First-principles data

Crystal, Space group, Theory, V_zz at the Ru nucleus [×10²¹ V/m²], Asymmetry parameter of the electric field gradient at Ru, Ru NQCC (absolute value) [MHz], Highest zero-field quadrupole resonance frequency of the Ru nuclei [MHz], V_zz at the Zn nucleus [×10²¹ V/m²], Asymmetry parameter of the electric field gradient at Zn
RuIrZn, I4mm, r2SCAN, -2.22, 0.00, 24.7, 7.41, -4.05, 0.00